alpha-Al2O3 (R-3c), Cl on O's site next to a vacancy of Al, charge +1, spin 1/2, about C1 symmetry, nucleus: Al with 6 O at 1.81 to 2.01 Å, 1.92 Å from the atom with the most spin by HSE (remark: the ground state is unsure; the isotropic part lacks core polarization) → smallest-magnitude principal component of A(²⁷Al) -15.4 MHz, aluminum-27 A-tensor principal value ranked second by magnitude -18.1 MHz, ²⁷Al principal hyperfine constant A<sub>ii</sub> (largest in magnitude) -18.4 MHz
AlN, Ge<sub>Al</sub>, charge 0, spin 1/2, about Cs symmetry, nucleus: Al with 4 N at 1.86 to 1.89 Å, 3.2 Å from the atom with the most spin by HSE (remark: this charge is never the stable one; the isotropic part lacks core polarization) → smallest-magnitude principal component of A(²⁷Al) 18.4 MHz, aluminum-27 A-tensor principal value ranked second by magnitude 18.5 MHz, ²⁷Al principal hyperfine constant A<sub>ii</sub> (largest in magnitude) 24.5 MHz